Relaxed structures from a DFT study of these cases:
- a top Zr atom (originally bonded to 6 O) carrying 2 CH3COO (the surface has 2 H on its O atoms) on bare monoclinic ZrO2(-111)
- a top Zr atom (originally bonded to 6 O) carrying 3 CH3COO (the surface has 3 H on its O atoms) on bare monoclinic ZrO2(-111)
- the reaction Zr(CH3COO)2* + CH3COOH(g) → Zr(CH3COO)3* + H* (on O) at a top Zr atom (originally bonded to 6 O) on bare monoclinic ZrO2(-111)

They can include metastable forms and reference structures, such as a clean host or a free molecule. Learned potentials proposed many of the starting structures, and made any amorphous part.

A slab (C6H12O78Zr36), relaxed in r2SCAN+rVV10 with the first 36 atoms held:
132
Lattice="11.9703 0 0 -4.9808 11.1149 0 0 0 27.5" pbc="T T F"
O 8.003 3.232 6
O 2.352 6.937 6
O -3.298 10.642 6
O 10.682 0.442 6.446
O 5.031 4.147 6.446
O -0.619 7.852 6.446
O 4.436 0.532 6.537
O -1.214 4.237 6.537
O 5.106 7.942 6.537
O 8.232 0.659 6.926
Zr 9.528 2.347 6.899
O 2.582 4.364 6.926
Zr 3.877 6.052 6.899
O -3.069 8.069 6.926
Zr -1.773 9.757 6.899
O 1.8 2.027 7.142
O 8.12 5.732 7.142
O 2.47 9.437 7.142
Zr 3.832 2.599 7.155
Zr -1.819 6.304 7.155
Zr 4.501 10.009 7.155
Zr 6.307 0.128 7.431
Zr 0.589 0.353 7.428
Zr 0.657 3.833 7.431
Zr 6.909 4.058 7.428
Zr 6.976 7.538 7.431
Zr 1.258 7.763 7.428
O 5.876 2.143 7.948
O 0.226 5.848 7.948
O 6.546 9.553 7.948
O -0.562 2.257 8.149
O 5.758 5.962 8.149
O 0.108 9.667 8.149
O 8.593 3.098 8.498
O 2.943 6.803 8.498
O -2.708 10.508 8.498
O 3.768 2.94 9.131
O -1.891 6.641 9.143
O 4.427 10.358 9.138
O 6.695 0.194 9.512
O 1.031 3.905 9.526
O 7.362 7.604 9.509
O 0.243 0.317 9.732
O 6.568 4.009 9.737
O 0.931 7.725 9.729
Zr 5.552 2.055 10.055
Zr -0.133 5.788 10.087
Zr 6.223 9.48 10.055
O 4.926 7.884 10.246
O 4.266 0.462 10.26
Zr -0.284 2.305 10.339
O -1.392 4.169 10.299
Zr 6.054 6 10.272
Zr 0.4 9.7 10.283
Zr 8.602 3.559 10.511
Zr 2.965 7.28 10.493
O -1.552 9.148 10.546
Zr -2.702 10.962 10.488
O 9.728 1.728 10.555
O 4.094 5.427 10.56
Zr 2.8 3.857 10.731
Zr 8.447 0.155 10.774
Zr -2.834 7.576 10.791
O 1.803 1.859 11.073
O 8.114 5.576 11.096
O 2.474 9.281 11.108
O 7.295 1.967 11.307
O 1.663 5.688 11.298
O -3.995 9.398 11.267
O 4.546 2.952 11.625
O -1.059 6.754 11.648
O 5.241 10.431 11.63
O 6.058 6.45 12.304
O 0.446 10.126 12.341
O -0.239 2.647 12.414
O 8.905 3.589 12.67
O 3.242 7.323 12.655
O -2.395 11.026 12.655
O 2.464 3.716 12.832
O 8.109 0.04 12.904
O -3.181 7.489 12.875
Zr 1.504 1.719 13.194
Zr 7.771 5.468 13.231
Zr 2.176 9.15 13.275
O 6.496 3.896 13.526
Zr 1.987 5.683 13.464
Zr 7.706 2.04 13.555
Zr 4.516 3.305 13.588
O 0.011 5.138 13.556
O 6.335 8.882 13.613
Zr -3.626 9.415 13.601
Zr 5.214 10.704 13.609
Zr -1.118 7.022 13.732
O 0.28 0.155 13.785
O 5.713 1.512 13.784
Zr 5.05 7.273 13.811
O 0.962 7.538 13.754
Zr -0.58 10.978 13.82
Zr -1.345 3.627 13.975
O 9.835 1.583 14.108
O 4.042 5.356 14.152
O -2.414 5.463 14.161
O -1.53 9.117 14.198
O 3.285 1.716 14.341
O 3.953 9.123 14.357
O 0.662 2.787 14.944
O 6.723 6.461 14.877
O 1.085 10.12 14.91
H 7.262 7.2 15.266
O 8.342 3.27 15.412
H 1.625 10.754 15.408
O 1.842 4.614 15.488
O -3.845 8.724 15.532
O 7.636 1.23 15.74
C 1.325 3.525 15.785
O -0.842 6.596 15.895
H -3.009 8.622 15.997
O -1.089 4.364 16.101
C 8.116 2.302 16.207
C -1.023 5.541 16.564
H 2.211 2.142 17.088
C 1.492 2.963 17.158
H 0.547 2.543 17.498
C 8.437 2.454 17.656
H 9.5 2.689 17.741
H 1.865 3.716 17.847
H 7.89 3.309 18.057
C -1.191 5.699 18.051
H 8.195 1.553 18.212
H -2.254 5.862 18.248
H -0.645 6.57 18.408
H -0.882 4.8 18.58
